DFT results

When uranium(IV) oxysulfide (UOS) (P4/nmm) is calculated with r2SCAN, the R at λ = 450 nm is 29 %, the R at λ = 550 nm is 28 %, the R at λ = 633 nm is 27 % and the R at λ = 650 nm is 27 %.

When Ba2AgAl (P21/m) is calculated with r2SCAN, the R at λ = 450 nm is 42 %, the R at λ = 550 nm is 50 %, the R at λ = 633 nm is 53 % and the R at λ = 650 nm is 53 %.